First-principles data

- Bi2Ge3O9 (space group P6_3/m, #176): MS-PBEl theoretical lowest direct band-gap energy E_dir 3.355 eV